DFT results

formula & system & method & remark & result \\
\hline
hydroxyl-covered (0001) facet of hexagonal-phase La2O3 (10.0 OH/nm²) & band of the bend of OH bonded to three La (mixed with the bend of OH bonded to Hf and two La; the 3rd highest in wavenumber of 3 such; 6 modes per cell) at the reacting site after the step O-H* + HfCl4 → O-HfCl3* + HCl, cell area 1.2 nm² & rev-vdW-DF2 & not checked against measurements; one of several forms of this termination; the product may have lower forms; less sure, as it couples to atoms that were held & absolute IR intensity A per cell (E-field perpendicular to the surface) 6.2 km/mol \\
(111) surface of MgO, hydroxylated with 13.1 bridging OH per nm² & band of the Mo-O stretch of O bonded to three Mg and Mo (mixed with the symmetric Mg-O stretch of O bonded to three Mg and Mo; skeletal bend at Mg bonded to six O; one mode per cell) at the reacting site after the step O-H* + MoO2Cl2 → O-MoO2Cl* + HCl, cell area 0.9 nm² & PBEsol & not checked against measurements; the product may have lower forms & absolute IR intensity A per cell (E-field perpendicular to the surface) 57 km/mol \\
(101)-oriented alpha-cristobalite SiO2 with 4.9 Q3 Si-OH surface sites per nm² & band of the Si-O stretch of OH bonded to Ru and Si (one mode per cell) at the reacting site before the step O-Ru(EtCp)* + N2H4 → O-Ru(NHNH2)* + EtCpH (earlier: Ru(EtCp)(dmpd) binds at O-H and loses dmpd as Hdmpd; dmpd = 2,4-dimethylpentadienyl), cell area 1.6 nm² & PBEsol & not checked against measurements; another conformer than in r2SCAN+rVV10 & absolute IR intensity A per cell (E-field perpendicular to the surface) 57 km/mol \\
bare ruthenium (0001) substrate & band of the antisymmetric Ru-N stretch of NH bonded to three Ru (2 modes per cell) at the reacting site after the step NH2* → NH* + H* (earlier: NH2 is adsorbed alone), cell area 1.0 nm² & r2SCAN+rVV10 & not checked against measurements; the product may have lower forms & absolute IR intensity A per cell (E-field perpendicular to the surface) 0.0 km/mol \\
2×1 Si0.75Ge0.25(001) with an adlayer of hydrogen everywhere but the reacting site & band of the umbrella of SiH3 bonded to Si (2 modes per cell) at the reacting site after the step Si2H6(g) → SiH3* + SiH3* (at the two atoms of one dimer (bare Si and bare Si)), cell area 2.4 nm² & PBEsol & not checked against measurements; the product may have lower forms; rough, from few k-points & in-plane infrared intensity I_x + I_y per cell 270 km/mol \\
monoclinic HfO2(001) surface after amination, with 3.8 bridging NH2 per nm² and 3.8 bridging OH per nm² & band of the bend of OH bonded to two Hf (the highest in wavenumber of 3 such; one mode per cell) at the reacting site after the step N-H* + HfCl4 → N-HfCl3* + HCl, cell area 1.1 nm² & rev-vdW-DF2 & not checked against measurements; the product may have lower forms & absolute IR intensity A per cell (E-field perpendicular to the surface) 0.2 km/mol \\
bare iridium (111) substrate & band of the skeletal bend at C bonded to three C and Ru (the higher in wavenumber of 2 such; 2 modes per cell) at the reacting site after the step Ru(EtCp)2 → C14H17Ru* + H* (Ru(EtCp)2 dissociates at a C-H bond of an ethyl's CH3), cell area 1.0 nm² & r2SCAN+rVV10 & not checked against measurements; the product may have lower forms & absolute IR intensity A per cell (E-field perpendicular to the surface) 0.3 km/mol \\
pristine GaAs(110) & band of the antisymmetric C-H stretch of CH3 bonded to Si (6 modes per cell) at the reacting site after the step SiMe3(NMe2) → SiMe3* + NMe2*, cell area 1.4 nm² & PBEsol & not checked against measurements; the product may have lower forms; rough, from few k-points & in-plane infrared intensity I_x + I_y per cell 14 km/mol \\